Task: estimate the G0W0@ωB97X-D3(BJ)//ωB97X-D3(BJ) result for gaseous RhOBr2 (name: dibromooxorhodium) (remark: not checked against measurements).
Answer: binding energy of the occupied level numbered 7 from the HOMO, degenerate sets counted once 11.5 eV, binding energy of the occupied level numbered 8 from the HOMO, degenerate sets counted once 11.8 eV, binding energy of the occupied level numbered 9 from the HOMO, degenerate sets counted once 12.0 eV, binding energy of the occupied level numbered 10 from the HOMO, degenerate sets counted once 12.4 eV, binding energy of the occupied level numbered 11 from the HOMO, degenerate sets counted once 12.7 eV and binding energy of the occupied level numbered 12 from the HOMO, degenerate sets counted once 12.9 eV

Q: What does optB88-vdW//rev-vdW-DF2 give for the reaction HCl* + O* → OH* + Cl* on Al/Cu-terminated η2-CuAl(001) (axes b < c < a) (remark: the same calculation in rev-vdW-DF2 missed its lab check)?
A: The energy barrier measured from the isolated adsorbed reactants is 0.08 eV.

Task: estimate the rev-vdW-DF2 result for cyclo[CH₂CH₂CH₂CH₂CH₂]* → cyclo[CH₂CH₂CH₂CH₂CH]* + H* on Al/Ru-terminated RuAl(110) (remark: this method missed its lab check).
Answer: forward activation barrier from the adsorbed reactant 0.69 eV and apparent activation barrier, referenced to the gas-phase reactant -0.04 eV

Task: estimate the r²SCAN+rVV10 result for the band of the skeletal bend at C bonded to O and Ru (mixed with the skeletal bend at Ru bonded to six C and N; 2 modes per cell) at the reacting site after the step Ru(dmbd)(CO)3 → Ru(dmbd)(CO)2* + CO (dmbd = 2,3-dimethylbutadiene) on (0001) surface of β-Si₃N₄ bearing 6.0 NH₂ and 6.0 NH per square nanometer (slab model with a cell area of 1.5 nm²) (remark: not checked against measurements; the product may have lower forms; less sure, as it couples to atoms that were held).
Answer: IR intensity per cell with the field normal to the surface 0.3 km/mol